Calculated properties

Crystal  Space group  Case  Functional  Result
sulvanite Cu3NbSe4  -  -  PBE  volume 23.5 Å³ per atom
GeSiN2O  P21, monoclinic  -  PBE  lattice constant a 5.409 Å; lattice constant b 5.026 Å; lattice constant c 5.428 Å; density 3.645 g/cm³; mean distance to the nearest neighbour 1.707 Å; β of the conventional cell 116.7 °
TaMoS4  Cm, monoclinic  -0.75% biaxial strain in the (100) plane  PBE+D3(BJ)  longest distance from Mo to its first shell of neighbours 2.416 Å; strain normal to the (100) plane 0.234 %
MnFeAs  P-62m  at 6 GPa  PBEsol  net moment 1.39 μB per atom